Crystal; Space group; System; Method; Remark; Shortest Na nearest-neighbour distance [Å]; Longest center-to-vertex distance in the Na coordination polyhedron [Å]
Na2LiCa6N3Se3; C2/m; +3% biaxial strain in the (100) plane; r²SCAN; doubtful: the differences between the cells may be largely numerical noise or rounding; 2.287; 2.343
Na2Li2MgZnTe4; Cm; -; HSE06; -; 3.121; 3.641